Calculated properties

Task: estimate the hybrid DFT (HSE06) result for AgBiSeF2 (Cmcm, no. 63).
Answer: Γ-point frequency of the computational cell's topmost phonon branch 380.5 cm^-1

Q: What does hybrid DFT (HSE06) give for LaAuAl (Imm2, no. 44)?
A: The theoretical band gap is 0.0 eV.

Task: estimate the DFT (r2SCAN) result for Nb5MoCN5 (P3m1, no. 156) (remark: doubtful).
Answer: phonon-limited in-plane resistivity ρ_ab at 300 K 24.83 uOhm cm, phonon-limited resistivity along the c axis at 300 K 687.9 uOhm cm, e-ph coupling constant 0.238 and electronic mean free path ℓ at 300 K 7.229 nm

Q: What does rMS-RPBEl give for CeTeCl (P4/nmm, no. 129)?
A: The magnetization M is 0.3 Bohr magnetons per atom.